Q: What does DFT (r2SCAN) give for the (100) surface of PtNi3Al4 [I4/mmm] (8.2 Å film)?
A: The mean density of states in a window of roughly ±0.2 eV centred on E_F is 0.438 states/eV per atom.

Q: What does DFT (r2SCAN) give for a (112̄0)-oriented surface of Cr₃N (chromium nitride) [P6₃22, No. 182] (11.5 Å film)?
A: The mean NN distance is 1.891 angstrom, the slab thickness between the outermost nuclei is 10.40 angstrom and the smallest interatomic separation is 1.839 angstrom.

Task: estimate the BEEF-vdW result for a Cuᵢ⁰ center in Pd₃CuO₆ (palladium copper oxide) [Cmmm, No. 65] (30-atom cell, from the pure elements) (remark: doubtful: it includes the strain energy of another functional's geometry).
Answer: formation energy 1.47 eV

Q: What does TPSSh give for Cu₂ZnSiS₃Te [Cc, No. 9]?
A: The calculated band-gap energy is 0.94 eV.

Q: What does optB88-vdW give for a (101̄0)-oriented surface of Ca₃ZnAl₃Ge₂ (calcium zinc aluminum germanide) [P6̄2m, No. 189] (6.0 Å film)?
A: The γ_surf is 1.05 J/m2.

Task: estimate the DFT-PBEsol result for a Pb_La center (site 2 of 2) in NaLa₂NbO₆ (sodium lanthanum niobium oxide) [R3, No. 146] (1 in 6).
Answer: net spin magnetic moment per cell 1 μ_B and maximum local spin moment 0.135 μ_B

Q: What does PBEsol+DMFT give for Co₇Rh intermetallic [Imm2, No. 44]?
A: The maximum dynamically screened moment of a d shell in the paramagnetic state is 0.727 μ_B, the largest equal-time local magnetic moment of any d shell is 1.613 μ_B and the quasi-particle mass in units of the bare band mass is 2.037.

Q: What does r2SCAN+D4 give for a (100)-oriented surface of Rb₃AuI₂ (rubidium gold iodide) [I4/mmm, No. 139] (10.2 Å film)?
A: The electron affinity χ is 1.78 eV.